Simulation summary

Sn$_3$N$_4$ (space group I$\bar{4}$3d, no. 220) was studied in GGA-PBEsol, where its lowest optical phonon at the zone centre (negative if imaginary) equals 67.18 cm⁻¹. Within GFN1-xTB (tight binding), In4GaScN6 (space group Cm) is found to have a lowest optical phonon at the zone centre (negative if imaginary) of 63.88 cm⁻¹. BiSbO$_4$ (space group Cmmm, no. 65) ((001) in-plane biaxial strain of -0.8%) was studied in GGA-PBEsol, where its lowest optical phonon at the zone centre (negative if imaginary) equals 53.13 cm⁻¹, its mean electronic relative permittivity equals 6.413 and its long-wavelength refractive index (mean over directions) equals 2.532. Within GGA-PBE, chalcopyrite MgSiN2 (space group I-42d) (at 7.5 GPa) is found to have a lowest optical phonon at the zone centre (negative if imaginary) of 301.5 cm⁻¹ and a mean electronic relative permittivity of 4.392. LaAg$_2$ (space group P6/mmm, no. 191) was studied in LDA, where its lowest optical phonon at the zone centre (negative if imaginary) equals 76.20 cm⁻¹. Ga$_2$B$_2$N$_3$As (space group Pmm2, no. 25) was studied in rVV10, where its lowest optical phonon at the zone centre (negative if imaginary) equals -90.99 cm⁻¹. IrNi$_3$Ge$_4$ (space group P2$_1$/m, no. 11) was studied in MACE-MPA-0 (machine-learned potential), where its lowest optical phonon at the zone centre (negative if imaginary) equals 67.36 cm⁻¹. Sr2FeH6 (space group Fm-3m) was studied in GGA-PBEsol, where its lowest optical phonon at the zone centre (negative if imaginary) equals 140.5 cm⁻¹. Within r²SCAN+rVV10, GaAsP$_2$Se$_6$ (space group R3, no. 146) is found to have a lowest optical phonon at the zone centre (negative if imaginary) of 32.46 cm⁻¹. Within SevenNet-l3i5+D3(BJ) (machine-learned potential), wurtzite AlAs (space group P63mc) is found to have a lowest optical phonon at the zone centre (negative if imaginary) of 72.55 cm⁻¹. NaScZn4As4 (space group P2/m) was studied in PET-OMat-S (machine-learned potential), where its lowest optical phonon at the zone centre (negative if imaginary) equals 59.32 cm⁻¹. ZnGeN$_2$ (space group R3m, no. 160) ((0001) in-plane biaxial strain of -1.6%) was studied in GGA-PBE, where its lowest optical phonon at the zone centre (negative if imaginary) equals 125.8 cm⁻¹. 2H-SiC (space group P6$_3$mc, no. 186) ((0001) in-plane biaxial strain of -0.75%) was studied in GGA-PBE, where its lowest optical phonon at the zone centre (negative if imaginary) equals 262.1 cm⁻¹. ordered AlSb$_{0.75}$As$_{0.25}$ (space group Amm2, no. 38) ((001) in-plane biaxial strain of +1.6%, no out-of-plane cell relaxation) was studied in PET-OMAD-S (machine-learned potential), where its lowest optical phonon at the zone centre (negative if imaginary) equals 54.78 cm⁻¹. Within LDA, dhcp Al is found to have a lowest optical phonon at the zone centre (negative if imaginary) of 80.32 cm⁻¹. PbCdSSe (space group Pmm2, no. 25) was studied in PET-OMat-S (machine-learned potential), where its lowest optical phonon at the zone centre (negative if imaginary) equals 31.71 cm⁻¹. Within GGA-PBEsol, ordered Ge$_{0.5}$Si$_{2.5}$N$_4$ (space group I$\bar{4}$, no. 82) is found to have a lowest optical phonon at the zone centre (negative if imaginary) of 217.5 cm⁻¹, a mean electronic relative permittivity of 4.880, a long-wavelength refractive index (mean over directions) of 2.209 and a birefringence (extraordinary less ordinary index) of 0.000. zinc blende AgCl (uniaxially strained by +3% along [110], zero transverse strain) was studied in GGA-PBE, where its lowest optical phonon at the zone centre (negative if imaginary) equals 106.4 cm⁻¹, its mean electronic relative permittivity equals 3.691 and its long-wavelength refractive index (mean over directions) equals 1.921. Experimentally, unstrained AgCl (NaCl type, Fm-3m) has an electronic permittivity of 4.01. Experimentally, unstrained AgCl (chlorargyrite, Fm-3m) has a refractive index of 2.07 (at 589 nm, cubic). A15 Ti$_3$Ir was studied in r²SCAN, where its lowest optical phonon at the zone centre (negative if imaginary) equals 97.65 cm⁻¹. Within MACE-MPA-0 (machine-learned potential), ordered In$_{0.5}$Al$_{1.5}$O$_3$ (space group Cm, no. 8) is found to have a lowest optical phonon at the zone centre (negative if imaginary) of 84.71 cm⁻¹. Within PET-OMAD-S+D3(BJ) (machine-learned potential), ordered Zr$_{0.5}$Ti$_{0.5}$NBr (space group Pmm2, no. 25) is found to have a lowest optical phonon at the zone centre (negative if imaginary) of 55.45 cm⁻¹. Within PET-OMat-S (machine-learned potential), YInBN$_3$ (space group I4mm, no. 107) is found to have a lowest optical phonon at the zone centre (negative if imaginary) of -344.5 cm⁻¹. ordered Mg$_{0.25}$Cd$_{0.5}$Zn$_{0.25}$S (space group P3m1, no. 156) ([11$\bar{2}$0] axis strained uniaxially by -1.2%) was studied in GGA-PBEsol, where its lowest optical phonon at the zone centre (negative if imaginary) equals 33.95 cm⁻¹, its mean electronic relative permittivity equals 5.599 and its long-wavelength refractive index (mean over directions) equals 2.366. Within GGA-PBEsol, InAl$_2$Bi$_3$ (space group P3m1, no. 156) is found to have a lowest optical phonon at the zone centre (negative if imaginary) of 24.96 cm⁻¹. Within GGA-PBEsol, ordered Sc$_{0.5}$Al$_{0.5}$N (space group C2/m, no. 12) ([001] axis strained uniaxially by -1%) is found to have a lowest optical phonon at the zone centre (negative if imaginary) of 228.2 cm⁻¹ and a mean electronic relative permittivity of 8.089. An atomically thin sheet of InSbSTe$_2$ was studied in MACE-MPA-0 (machine-learned potential), where its lowest optical phonon at the zone centre (negative if imaginary) equals 22.59 cm⁻¹. BiGaPAs (space group Pmm2) was studied in PET-MAD-S 1.6 (machine-learned potential), where its lowest optical phonon at the zone centre (negative if imaginary) equals 54.67 cm⁻¹. In$_3$BP$_4$ (space group P$\bar{4}$3m, no. 215) was studied in GFN1-xTB (tight binding), where its lowest optical phonon at the zone centre (negative if imaginary) equals 50.18 cm⁻¹. Within GGA-PBEsol, ScTaO4 (space group Pmn21) is found to have a lowest optical phonon at the zone centre (negative if imaginary) of 21.03 cm⁻¹. Mg$_3$Zn$_4$O$_7$ (space group R3m, no. 160) (ordering with R3m symmetry, 29% of pairs unlike) was studied in MACE-MPA-0 (machine-learned potential), where its lowest optical phonon at the zone centre (negative if imaginary) equals 48.37 cm⁻¹. Ca$_3$BPO$_3$ (space group P6$_3$/mmc, no. 194) was studied in SevenNet-0 (machine-learned potential), where its lowest optical phonon at the zone centre (negative if imaginary) equals 74.54 cm⁻¹. Ga$_3$Al$_3$As$_5$Sb (space group P3m1, no. 156) was studied in GFN1-xTB (tight binding), where its lowest optical phonon at the zone centre (negative if imaginary) equals 24.24 cm⁻¹.